Compound; Space group; System; Method; Remark; Result
α-quartz SiO2; P3221; B interstitial, global-minimum configuration found for each charge state; r2SCAN; not checked against measurements; "V_rel (q = -1, EF = VBM) 29.3 Å3; relaxation volume in charge state -1 with the Fermi level at the conduction band minimum 14.4 Å3; biaxial strain coefficient of the formation energy ((001) plane, tensile strain positive) in charge state -1, Fermi energy at the valence-band maximum -149 meV/%; dE_f/dε for uniaxial stress ∥ [100] (ε > 0 in tension, q = -1, EF = E_VBM, min. over orientations) -105 meV/%; upper limit over orientations of the formation energy vs. tensile strain slope, uniaxial stress along [100], charge -1, Fermi energy at the valence band edge -35 meV/%"
cuprite Cu2O; -; Mg replacing Cu, global-minimum configuration found for each charge state; r2SCAN; not checked against measurements; Ω_rel at q = 0 -11.1 Å3
beta-Si3N4; P63/m; H interstitial, global-minimum configuration found for each charge state; DD-r2SCAN; not checked against measurements; "V_rel (q = -1, EF = VBM) 4.2 Å3; relaxation volume in charge state -1 with the Fermi level at the conduction band minimum 1.9 Å3; biaxial strain coefficient of the formation energy ((001) plane, tensile strain positive) in charge state -1, Fermi energy at the valence-band maximum -164 meV/%; dE_f/dε for uniaxial stress ∥ [100] (ε > 0 in tension, q = -1, EF = E_VBM, min. over orientations) -102 meV/%; upper limit over orientations of the formation energy vs. tensile strain slope, uniaxial stress along [100], charge -1, Fermi energy at the valence band edge -19 meV/%"
θ-Al2Cu; I4/mcm; Mo replacing Al; PBEsol; not checked against measurements; "relaxation volume -3.4 Å3; strain derivative of the formation energy under tensile biaxial strain in the (001) plane -3 meV/%; strain coefficient of the formation energy for uniaxial stress along [100], tension positive -1 meV/%"
Al; Fm-3m; Be on Al's site at the coherent twin boundary on (111); r2SCAN (VASP); -; relaxation volume Ω_rel in the bulk-like region distant from the fault -6.3 Å3
wurtzite GaN; P63mc; Si on N's site, in its lowest form at each charge; DD-r2SCAN; not checked against measurements; "V_rel (q = -1, EF = VBM) 18.4 Å3; relaxation volume in charge state -1 with the Fermi level at the conduction band minimum 12.4 Å3; biaxial strain coefficient of the formation energy ((001) plane, tensile strain positive) in charge state -1, Fermi energy at the valence-band maximum -321 meV/%; strain derivative of the defect formation energy under uniaxial tension along [100], charge state -1, Fermi level at the VBM -108 meV/%"
c-Si; -; C–Sn defect pair (C_{Si}–Sn_{Si}), global-minimum configuration found for each charge state; DD-r2SCAN; -; "Ω_rel at q = 0 -12.4 Å3; slope of the defect formation energy versus biaxial strain in the (001) plane (tensile positive) for charge state 0 97 meV/%; minimum ∂E_form/∂ε over orientations, uniaxial tension along [110] with lateral relaxation, charge state 0 38 meV/%; highest slope of formation energy vs. tensile strain among defect orientations, uniaxial stress along [110], charge 0 52 meV/%"
alpha-Al2O3; R-3c; Co interstitial, at the global minimum of its migration energy profile; HSE06; not checked against measurements; "V_rel (q = +1, EF = VBM) 10.2 Å3; relaxation volume in charge state +1 with the Fermi level at the conduction band minimum 18.4 Å3"
Ir; Fm-3m; Cl interstitial; r2SCAN; -; "point-defect relaxation volume from a 216-site supercell calculation 23.3 Å3; minimum interatomic distance between the defect atom and Ir 2.07 Å; Bader charge on the Cl point-defect atom -0.34 e"
Au; Fm-3m; Ta on Au's site; RPBE; the same calculation in PBEsol missed its lab check; "relaxation volume -0.4 Å3; strain derivative of the formation energy under tensile biaxial strain in the (111) plane 2 meV/%; strain coefficient of the formation energy for uniaxial stress along [100], tension positive 0 meV/%"
zinc-blende SiC; -; Al replacing Si, global-minimum configuration found for each charge state; r2SCAN; not checked against measurements; "V_rel (q = -1, EF = VBM) 3.7 Å3; relaxation volume in charge state -1 with the Fermi level at the conduction band minimum 4.2 Å3; biaxial strain coefficient of the formation energy ((001) plane, tensile strain positive) in charge state -1, Fermi energy at the valence-band maximum -71 meV/%; strain derivative of the defect formation energy under uniaxial tension along [110], charge state -1, Fermi level at the VBM -38 meV/%"
monoclinic HfO2; P21/c; Sn interstitial, at the global minimum of its migration energy profile; HSE06; "a rival form or path lies close; not checked against measurements"; "V_rel (q = +4, EF = VBM) 15.7 Å3; relaxation volume in charge state +4 with the Fermi level at the conduction band minimum 15.9 Å3"
InGaZnO4; P2/m; Al on Zn's site next to interstitial O, with its cations ordered, in its lowest form at each charge; HSE06; not checked against measurements; "V_rel (q = +1, EF = VBM) 9.7 Å3; relaxation volume in charge state +1 with the Fermi level at the conduction band minimum 13.4 Å3; biaxial strain coefficient of the formation energy ((001) plane, tensile strain positive) in charge state +1, Fermi energy at the valence-band maximum 32 meV/%; strain derivative of the defect formation energy under uniaxial tension along [100], charge state +1, Fermi level at the VBM 29 meV/%"
zinc-blende GaAs; -; Si replacing As, global-minimum configuration found for each charge state; r2SCAN; -; "V_rel (q = -1, EF = VBM) -1.1 Å3; relaxation volume in charge state -1 with the Fermi level at the conduction band minimum -18.8 Å3; biaxial strain coefficient of the formation energy ((001) plane, tensile strain positive) in charge state -1, Fermi energy at the valence-band maximum 6 meV/%; strain derivative of the defect formation energy under uniaxial tension along [110], charge state -1, Fermi level at the VBM 3 meV/%"
rutile GeO2; -; F interstitial, at the global minimum of its migration energy profile; PBEsol; "a rival form or path lies close; not checked against measurements"; "V_rel (q = +1, EF = VBM) 11.9 Å3; relaxation volume in charge state +1 with the Fermi level at the conduction band minimum 20.2 Å3"
c-In2O3; -; N–vacancy defect pair (N_{O}–V_{In}), global-minimum configuration found for each charge state; r2SCAN; not checked against measurements; Ω_rel at q = 0 2.2 Å3
rock-salt TiC; -; Ag replacing Ti; PBEsol; not checked against measurements; "relaxation volume 3.1 Å3; strain derivative of the formation energy under tensile biaxial strain in the (001) plane -82 meV/%; strain coefficient of the formation energy for uniaxial stress along [100], tension positive -33 meV/%"
cubic Sc2O3; -; N replacing O, global-minimum configuration found for each charge state; r2SCAN; not checked against measurements; Ω_rel at q = 0 2.3 Å3
wurtzite BeO; P63mc; Li replacing Be, global-minimum configuration found for each charge state; DD-r2SCAN; not checked against measurements; "Ω_rel at q = 0 5.7 Å3; slope of the defect formation energy versus biaxial strain in the (001) plane (tensile positive) for charge state 0 -198 meV/%; dE_f/dε (uniaxial stress ∥ [100], tensile ε > 0, q = 0) -75 meV/%"
ZB InP; -; vacancy–H defect pair (V_{P}–H_{i}), global-minimum configuration found for each charge state; HSE06; -; "V_rel (q = +2, EF = VBM) 13.7 Å3; relaxation volume in charge state +2 with the Fermi level at the conduction band minimum 42.1 Å3; biaxial strain coefficient of the formation energy ((001) plane, tensile strain positive) in charge state +2, Fermi energy at the valence-band maximum -55 meV/%; dE_f/dε for uniaxial stress ∥ [110] (ε > 0 in tension, q = +2, EF = E_VBM, min. over orientations) -32 meV/%; upper limit over orientations of the formation energy vs. tensile strain slope, uniaxial stress along [110], charge +2, Fermi energy at the valence band edge -23 meV/%"
bcc W; -; O interstitial, at the global minimum of its migration energy profile; RPBE; the same calculation in PBEsol missed its lab check; relaxation volume 9.9 Å3
C; Fd-3m; substitutional Hg, global-minimum configuration found for each charge state; r2SCAN; the spin is unsure; "Ω_rel at q = 0 17.1 Å3; min. slope of formation energy vs. (001) biaxial tensile strain across orientational variants of the defect, charge 0 -918 meV/%; max. slope of formation energy vs. (001) biaxial tensile strain across orientational variants of the defect, charge 0 -830 meV/%; minimum ∂E_form/∂ε over orientations, uniaxial tension along [110] with lateral relaxation, charge state 0 -531 meV/%; highest slope of formation energy vs. tensile strain among defect orientations, uniaxial stress along [110], charge 0 -375 meV/%"
body-centered cubic Mo; -; single vacancy; r2SCAN; the same calculation in PBEsol missed its lab check; "relaxation volume -6.0 Å3; strain derivative of the formation energy under tensile biaxial strain in the (110) plane 113 meV/%; strain coefficient of the formation energy for uniaxial stress along [100], tension positive 52 meV/%"
L12 ScAl3; -; Re replacing Al; RPBE; not checked against measurements; "relaxation volume -1.4 Å3; minimum dE_f/dε over defect orientations for biaxial tensile strain in the (001) plane 1 meV/%; upper bound over defect orientations of the formation energy change per unit tensile biaxial strain in the (001) plane 32 meV/%; dE_f/dε for uniaxial stress ∥ [100] (ε > 0 in tension, min. over orientations) -12 meV/%; maximum ∂E_form/∂ε over orientations, uniaxial tension along [100] with lateral relaxation 13 meV/%"
monoclinic Ga2O3; -; Te replacing O, global-minimum configuration found for each charge state; DD-r2SCAN; not checked against measurements; "V_rel (q = +2, EF = VBM) 18.0 Å3; relaxation volume in charge state +2 with the Fermi level at the conduction band minimum 32.4 Å3; biaxial strain coefficient of the formation energy ((001) plane, tensile strain positive) in charge state +2, Fermi energy at the valence-band maximum -172 meV/%; strain derivative of the defect formation energy under uniaxial tension along [100], charge state +2, Fermi level at the VBM -16 meV/%"
rock-salt MgO; -; Pb replacing Mg, global-minimum configuration found for each charge state; r2SCAN; not checked against measurements; "V_rel (q = +1, EF = VBM) 16.1 Å3; relaxation volume in charge state +1 with the Fermi level at the conduction band minimum 25.9 Å3"
Mo3Si; Pm-3n; diffusion of interstitial F, highest-energy TS for 3D migration, F coordination: 3 Mo + 2 Si; r2SCAN; rough, from a coarse k-mesh; relaxation volume 11.8 Å3
Si2N2O; Cmc21; Co on Si's site, in its lowest form at each charge; r2SCAN; not checked against measurements; "V_rel (q = -1, EF = VBM) 10.5 Å3; relaxation volume in charge state -1 with the Fermi level at the conduction band minimum -0.2 Å3"
hcp Ru; -; In–vacancy defect pair (In_{Ru}–V_{Ru}), at the global minimum of its migration energy profile; RPBE; "a rival form or path lies close; the same calculation in PBEsol missed its lab check"; relaxation volume 2.2 Å3
zinc-blende SiGe; -; Hg replacing Si, ordered phase of the alloy, minimum-energy defect configuration at each q; DD-r2SCAN; "the spin is unsure; not checked against measurements"; "Ω_rel at q = 0 11.0 Å3; slope of the defect formation energy versus biaxial strain in the (001) plane (tensile positive) for charge state 0 -77 meV/%; minimum ∂E_form/∂ε over orientations, uniaxial tension along [110] with lateral relaxation, charge state 0 -65 meV/%; highest slope of formation energy vs. tensile strain among defect orientations, uniaxial stress along [110], charge 0 -9 meV/%"
α-Ti; P63/mmc; substitutional Sb; r2SCAN; the same calculation in PBEsol missed its lab check; "relaxation volume 2.6 Å3; strain derivative of the formation energy under tensile biaxial strain in the (001) plane 1 meV/%; strain coefficient of the formation energy for uniaxial stress along [100], tension positive 0 meV/%"
2H-AlN; -; C–vacancy defect pair (C_{N}–V_{Al}), global-minimum configuration found for each charge state; HSE06; not checked against measurements; "V_rel (q = -2, EF = VBM) 6.4 Å3; relaxation volume in charge state -2 with the Fermi level at the conduction band minimum -7.6 Å3; biaxial strain coefficient of the formation energy ((001) plane, tensile strain positive) in charge state -2, Fermi energy at the valence-band maximum -500 meV/%; strain derivative of the defect formation energy under uniaxial tension along [100], charge state -2, Fermi level at the VBM -177 meV/%"